DFT results

Within transition-state theory on HSE06-D3(BJ)//r2SCAN+rVV10, the reaction O-H* + Hf(NEtMe)4 → O-Hf(NEtMe)3* + HNEtMe (Hf(NEtMe)4 = tetrakis(ethylmethylamido)hafnium) at a full inhibitor layer of ethanol (bound by EtOH + OH* → C2H5O* + H2O; 5.9 per nm²) on a-HfO2 slab with 6.7 surface OH per nm² (10 Pa gas pressure, 1.19 nm² cell) (remark: not checked against measurements; a lower path may exist; crowded by its periodic images; from a constrained structure, not a true saddle; one patch of a glass that a learned potential made; with estimated vibrations) is found to have a log10 of the forward rate constant from the adsorbed state (s⁻¹) at 250 °C of -43.6.